At the LDA level, Ge substituting for As in Tl2BiAsTe4 (P2/m) (1 in 4) shows a ΔE_sub of 0.0 eV. At the HSE06 level, TaNiSi (P6̄2m) shows a DOS near E_F (about ±0.4 eV) of 0.430 states/eV per atom. According to r2SCAN, the point defect Ag_{Pd} in V₅Pd (C2/m) (1 out of 4) has a lattice constant a of 4.395 Å, a cell parameter along the b axis of 12.27 Å, a c-axis lattice parameter of 3.011 Å, an average bond length at the dopant site (14 nearest neighbors) of 2.816 Å and a relative change in mean atomic volume of 0.768 %. According to rSCAN, Te substituting for Ta in double perovskite Sr2AlTaO6 (Fm-3m) (1 in 4) (remark: doubtful: it includes the strain energy of another functional's geometry) has a ΔE_sub of 8.8 eV. At the LDA level, a (010)-oriented surface of NaSnF₂Br (P2₁/m) (4.0 Å slab) shows an electron affinity χ of 2.3 eV. According to LDA, a (100)-oriented surface of La₂ScTe₂S₂ (I4/mmm) (11.9 Å slab) (remark: doubtful: it includes the strain energy of another functional's geometry) has a surface energy σ of 0.6 J/m^2. According to rMS-RPBEl, the point defect Sr_{Ca} in Ba₂CaMg₃ (P4/mmm) (1 out of 4) has a ΔE_sub of 0.0 eV. At the HSE12s level, the (101) surface of Au2Sn (I4/mmm) (13.6 Å film) (remark: doubtful: it includes the strain energy of another functional's geometry) shows a surface energy σ of 0.7 J/m^2.